rhombohedral Y3Ag3SnSe8 (yttrium silver tin selenide) (R-3m) by r²SCAN+rVV10 → volume-normalized absorption cross section of a small nanosphere in water (400–700 nm) 4.2 μm²/μm³, volume-normalized absorption cross section of a small nanosphere in water (700–1350 nm) 0.88 μm²/μm³
Pt3Cu4Au2 (C2/m) by r²SCAN → volume-normalized absorption cross section of a small nanosphere in water (400–700 nm) 19 μm²/μm³, volume-normalized absorption cross section of a small nanosphere in water (700–1350 nm) 4.0 μm²/μm³
tetragonal InSnSe (indium tin selenide) (I4/mmm) by r²SCAN+rVV10 → volume-normalized absorption cross section of a small nanosphere in water (400–700 nm) 17 μm²/μm³, volume-normalized absorption cross section of a small nanosphere in water (700–1350 nm) 5.4 μm²/μm³
tetragonal La2Ni4As3P (P-4m2) by r²SCAN → volume-normalized absorption cross section of a small nanosphere in water (400–700 nm) 17 μm²/μm³, volume-normalized absorption cross section of a small nanosphere in water (700–1350 nm) 7.3 μm²/μm³
tetragonal La2Cu4GaAl3 intermetallic (P-4m2) by r²SCAN → volume-normalized absorption cross section of a small nanosphere in water (400–700 nm) 22 μm²/μm³, volume-normalized absorption cross section of a small nanosphere in water (700–1350 nm) 5.9 μm²/μm³
monoclinic Pt4GaBi5 intermetallic (C2/m) by r²SCAN → volume-normalized absorption cross section of a small nanosphere in water (400–700 nm) 15 μm²/μm³, volume-normalized absorption cross section of a small nanosphere in water (700–1350 nm) 4.4 μm²/μm³
cubic LiPtAl2 intermetallic (Fm-3m) by r²SCAN → volume-normalized absorption cross section of a small nanosphere in water (400–700 nm) 29 μm²/μm³, volume-normalized absorption cross section of a small nanosphere in water (700–1350 nm) 2.3 μm²/μm³
monoclinic YAu6In2 intermetallic (C2/m) by r²SCAN → volume-normalized absorption cross section of a small nanosphere in water (400–700 nm) 16 μm²/μm³, volume-normalized absorption cross section of a small nanosphere in water (700–1350 nm) 3.3 μm²/μm³
orthorhombic Ca2Au2In intermetallic (Immm) by r²SCAN → volume-normalized absorption cross section of a small nanosphere in water (400–700 nm) 34 μm²/μm³, volume-normalized absorption cross section of a small nanosphere in water (700–1350 nm) 4.2 μm²/μm³
orthorhombic La2Ag3 intermetallic (Fdd2) by r²SCAN → volume-normalized absorption cross section of a small nanosphere in water (400–700 nm) 27 μm²/μm³, volume-normalized absorption cross section of a small nanosphere in water (700–1350 nm) 4.6 μm²/μm³
monoclinic Ag5Zn2Al5 intermetallic (C2/m) by r²SCAN → volume-normalized absorption cross section of a small nanosphere in water (400–700 nm) 8.0 μm²/μm³, volume-normalized absorption cross section of a small nanosphere in water (700–1350 nm) 2.0 μm²/μm³
orthorhombic TaPd2 intermetallic (Immm) by r²SCAN → volume-normalized absorption cross section of a small nanosphere in water (400–700 nm) 11 μm²/μm³, volume-normalized absorption cross section of a small nanosphere in water (700–1350 nm) 5.4 μm²/μm³
tetragonal Zr4NbTe4 (zirconium niobium telluride) (I4/m) by r²SCAN → volume-normalized absorption cross section of a small nanosphere in water (400–700 nm) 20 μm²/μm³, volume-normalized absorption cross section of a small nanosphere in water (700–1350 nm) 6.1 μm²/μm³
tetragonal SrYIn2 intermetallic (P4/mmm) by r²SCAN → volume-normalized absorption cross section of a small nanosphere in water (400–700 nm) 17 μm²/μm³, volume-normalized absorption cross section of a small nanosphere in water (700–1350 nm) 5.9 μm²/μm³
tetragonal Sc5Ni2Ir intermetallic (I4/mcm) by r²SCAN → volume-normalized absorption cross section of a small nanosphere in water (400–700 nm) 15 μm²/μm³, volume-normalized absorption cross section of a small nanosphere in water (700–1350 nm) 6.2 μm²/μm³
tetragonal Y2AgBi4 intermetallic (P-4m2) by r²SCAN+rVV10 → volume-normalized absorption cross section of a small nanosphere in water (400–700 nm) 16 μm²/μm³, volume-normalized absorption cross section of a small nanosphere in water (700–1350 nm) 6.1 μm²/μm³